With PBEsol, we obtain for Ba2CrNpO6 in Fm-3m an atomic volume of 14 Å^3/atom. With r2SCAN+rVV10, we obtain for CsMnCl3 in R-3m a computed minimum direct band gap of 3.43 eV.